- PdAu [P4/nmm]: RPBE Fermi velocity averaged over the Fermi surface 3.920 10⁵ m/s
- PdPt3 [Pm-3m]: DFT (LDA) (remark: doubtful) Fermi velocity averaged over the Fermi surface 2.789 10⁵ m/s
- MgPb [Pmma]: PBE+D3(BJ) Fermi velocity averaged over the Fermi surface 12.20 10⁵ m/s
- hexagonal TiS [P6̄m2]: DFT (LDA) Fermi velocity averaged over the Fermi surface 2.272 10⁵ m/s
- alpha′-Ag3In [Pm-3m]: DFT-PBE Fermi velocity averaged over the Fermi surface 11.80 10⁵ m/s
- cubic NiAg₃ [Pm3̄m]: DFT-PBEsol Fermi velocity averaged over the Fermi surface 4.944 10⁵ m/s
- CuPt [P4/mmm]: DFT (LDA) Fermi velocity averaged over the Fermi surface 4.037 10⁵ m/s
- hcp Ni [P63/mmc]: DFT (LDA) (remark: doubtful) Fermi velocity averaged over the Fermi surface 1.885 10⁵ m/s